DFT results

Q: What does MACE-MPA-0 (machine-learned potential) give for Fe3CoPt3Ni (space group P2/m, #10)?
A: The cell volume per atom is 13.4 Å³/atom.

Q: What does PET-OMat-S (machine-learned potential) give for Pt3Ni3GeSi2 (space group I-4m2) (+1.5% biaxial strain in the (001) plane)?
A: The cell volume per atom is 14.8 Å³/atom.

Q: What does PBEsol give for GaAlO3 (space group P21, #4) ([100] axis strained uniaxially by +0.75%)?
A: The cell volume per atom is 13.9 Å³/atom.

Q: What does PBE give for PbMgSSe (space group R3m, #160) (pressurized to 2 GPa)?
A: The lattice parameter along the a axis is 4.097 Å, the c is 22.20 Å, the D_calc is 5.288 g/cc, the ⟨d_NN⟩ is 2.553 Å, the shortest center-to-vertex distance in the Se coordination polyhedron is 2.578 Å and the maximum first-shell Se–neighbour separation r_max is 2.578 Å.

Q: What does RPBE give for MnFePt3Ni3 (space group P-4m2, #115) (remark: doubtful: it includes the strain energy of another functional's geometry)?
A: The formation enthalpy is -0.28 eV per atom.

Q: What does LDA give for PbGeSe2 (space group P-6m2, #187)?
A: The average DOS within approximately ±0.2 eV of the Fermi level is 0.129 states/eV per atom.

Q: What does r2SCAN give for a 2D form of ordered Ti0.5Zr0.5SeTe?
A: The workfunction is 5.13 eV.

Task: estimate the HSE06@PBE result for HfWO5 (space group I4mm, #107) (pressurized to 8 GPa).
Answer: calculated direct band gap 3.460 eV

Q: What does SCAN give for RuCoSi4 (space group R-3m) (remark: doubtful: it includes the strain energy of another functional's geometry)?
A: The formation enthalpy is -0.35 eV per atom.

Q: What does PBEsol give for B2 TiZn (space group Pm-3m) (remark: without LO-TO splitting)?
A: The ω_max(Γ) is 233 cm^-1.

Task: estimate the HSEsol result for a sheet of Bi2Se2Te.
Answer: calculated E_gap 1.60 eV

Q: What does PBEsol give for NbO2 (space group I41/amd, #141) (uniaxially strained by +1% along [110], zero transverse strain)?
A: The calculated E_gap is 0.00 eV.
When unstrained NbO2 (I41/a) is measured, the band gap is 0.88 eV.